compound  symmetry  system  functional  result
Cu2AgPt (110) surface  P4/mmm  5.9 Å thin film  DFT-HSE06  theoretical energy band gap 0.00 eV
InHfSc2 (110) surface  P4/mmm  6.9 Å thin film  r2SCAN+SOC  electronic density of states near the Fermi level (within about 0.2 eV) 1.190 states/eV per atom
MgCa3B16  Pm  -  MACE-MPA-0 (machine-learned potential)  modulus of rigidity (Hill average) 99.66 GPa; modulus of elasticity (Hill average) 246.8 GPa; maximum phonon frequency at Γ (simulation cell) 1010 cm⁻¹; ΔE_mix vs. Pnma MgB4 and Pnma CaB4 5.031 meV/atom; ν (Hill average) 0.238; polycrystalline longitudinal elastic wave velocity vl 10.25 km s⁻¹
half-Heusler TaCoSn  F-43m  (110) surface, 10.4 Å film  TASK  ionization potential (IP) 4.15 eV